First-principles data

Calculations on tricarbonyl(trimethylenemethane)ruthenium adsorbed on a full inhibitor layer of butyl(dimethylamino)dimethylsilane (bound by SiMe2(nBu)(NMe2) + H* → SiC6H15* + C2H7N; 0.7 per nm²) on methylated amorphous SiO2 (a model of SiOCH), with 2.8 Si-CH3 and 1.4 OH per nm² (1.45 nm² cell) with transition-state theory on optB88-vdW//r2SCAN+rVV10 (remark: not checked against measurements; one patch of a glass that a learned potential made; the slab may have a lower form; with estimated vibrations) yield an activation energy for molecular desorption from the Arrhenius equation at 250 °C of 0.72 eV, a lg(k$_{des}$/s⁻¹), molecular desorption, T = 150 °C of 9.0, a lg(k$_{des}$/s⁻¹), molecular desorption, T = 250 °C of 10.7 and a lg(k$_{des}$/s⁻¹), molecular desorption, T = 350 °C of 11.7.